Crystal; Symmetry; Case; Method; Remark; Result
NiTaP; Pnma, orthorhombic; r2SCAN structure, axes b < a < c; HSE06; -; "ρ₀λ product along a (constant mean free path approximation) 46.5 ×10⁻¹⁶ Ω m²; ρλ along the b axis at constant λ 46.7 ×10⁻¹⁶ Ω m²; product of bulk resistivity and electron mean free path for current along c, with constant mean free path 45.8 ×10⁻¹⁶ Ω m²; ρ·λ (constant-MFP model, with ρ taken as 3/Tr σ) 46.3 ×10⁻¹⁶ Ω m²"
InMgLi2; Fm-3m, cubic; -; RPBE; not checked against measurements; ρλ at constant λ 11.6 ×10⁻¹⁶ Ω m²
LaRh3Si2; P6/mmm; r2SCAN structure; PBEsol; -; "ρ₀λ product along a (constant mean free path approximation) 41.0 ×10⁻¹⁶ Ω m²; product of bulk resistivity and electron mean free path for current along c, with constant mean free path 8.08 ×10⁻¹⁶ Ω m²; ρ·λ (constant-MFP model, with ρ taken as 3/Tr σ) 17.4 ×10⁻¹⁶ Ω m²"
C15 Mo2Hf; -; -; HSE06; not checked against measurements; ρλ at constant λ 12.9 ×10⁻¹⁶ Ω m²
β-CuSe; -; r2SCAN structure, axes a < b < c; HSE06; -; "ρ₀λ product along a (constant mean free path approximation) 16.2 ×10⁻¹⁶ Ω m²; ρλ along the b axis at constant λ 18.7 ×10⁻¹⁶ Ω m²; product of bulk resistivity and electron mean free path for current along c, with constant mean free path 129 ×10⁻¹⁶ Ω m²; ρ·λ (constant-MFP model, with ρ taken as 3/Tr σ) 24.4 ×10⁻¹⁶ Ω m²"
B2 HgCa; -; r2SCAN structure; r2SCAN; -; ρλ at constant λ 10.5 ×10⁻¹⁶ Ω m²
Pt2ZrIn; Fm-3m; r2SCAN structure; HSE06; the lattice has imaginary phonons at 295 K in one or more functionals; ρλ at constant λ 10.4 ×10⁻¹⁶ Ω m²
α-ZrSi; Pnma, orthorhombic; r2SCAN structure, axes b < c < a; HSE06; -; "ρ₀λ product along a (constant mean free path approximation) 33.1 ×10⁻¹⁶ Ω m²; ρλ along the b axis at constant λ 31.6 ×10⁻¹⁶ Ω m²; product of bulk resistivity and electron mean free path for current along c, with constant mean free path 34.0 ×10⁻¹⁶ Ω m²; ρ·λ (constant-MFP model, with ρ taken as 3/Tr σ) 32.9 ×10⁻¹⁶ Ω m²"
L21 SnCuRh2; -; -; RPBE; not checked against measurements; ρλ at constant λ 14.1 ×10⁻¹⁶ Ω m²
Rb2Hg7; P-3m1; r2SCAN structure; PBEsol; -; "ρ₀λ product along a (constant mean free path approximation) 27.7 ×10⁻¹⁶ Ω m²; product of bulk resistivity and electron mean free path for current along c, with constant mean free path 26.7 ×10⁻¹⁶ Ω m²; ρ·λ (constant-MFP model, with ρ taken as 3/Tr σ) 27.4 ×10⁻¹⁶ Ω m²"
TlPd5Se; P4/mmm, tetragonal; r2SCAN structure; LAK; -; "ρ₀λ product along a (constant mean free path approximation) 20.7 ×10⁻¹⁶ Ω m²; product of bulk resistivity and electron mean free path for current along c, with constant mean free path 21.5 ×10⁻¹⁶ Ω m²; ρ·λ (constant-MFP model, with ρ taken as 3/Tr σ) 21.0 ×10⁻¹⁶ Ω m²"
SnNi3; Pmmn, orthorhombic; r2SCAN structure, axes a < c < b; HSE06; -; "ρ₀λ product along a (constant mean free path approximation) 8.63 ×10⁻¹⁶ Ω m²; ρλ along the b axis at constant λ 12.8 ×10⁻¹⁶ Ω m²; product of bulk resistivity and electron mean free path for current along c, with constant mean free path 9.35 ×10⁻¹⁶ Ω m²; ρ·λ (constant-MFP model, with ρ taken as 3/Tr σ) 9.96 ×10⁻¹⁶ Ω m²"
Sn3Pd; Cmce, orthorhombic; r2SCAN structure, axes b < c < a; LAK; -; "ρ₀λ product along a (constant mean free path approximation) 18.6 ×10⁻¹⁶ Ω m²; ρλ along the b axis at constant λ 18.3 ×10⁻¹⁶ Ω m²; product of bulk resistivity and electron mean free path for current along c, with constant mean free path 21.4 ×10⁻¹⁶ Ω m²; ρ·λ (constant-MFP model, with ρ taken as 3/Tr σ) 19.3 ×10⁻¹⁶ Ω m²"
ZrIrSn; P-62m; r2SCAN structure; LAK; -; "ρ₀λ product along a (constant mean free path approximation) 408 ×10⁻¹⁶ Ω m²; product of bulk resistivity and electron mean free path for current along c, with constant mean free path 14.3 ×10⁻¹⁶ Ω m²; ρ·λ (constant-MFP model, with ρ taken as 3/Tr σ) 40.0 ×10⁻¹⁶ Ω m²"
A15 Mo3Si; -; r2SCAN structure; HSE06; -; ρλ at constant λ 9.62 ×10⁻¹⁶ Ω m²
Re3B; Cmcm; r2SCAN structure, axes a < c < b; r2SCAN with spin–orbit coupling; -; "ρ₀λ product along a (constant mean free path approximation) 7.62 ×10⁻¹⁶ Ω m²; ρλ along the b axis at constant λ 19.2 ×10⁻¹⁶ Ω m²; product of bulk resistivity and electron mean free path for current along c, with constant mean free path 9.33 ×10⁻¹⁶ Ω m²; ρ·λ (constant-MFP model, with ρ taken as 3/Tr σ) 10.3 ×10⁻¹⁶ Ω m²"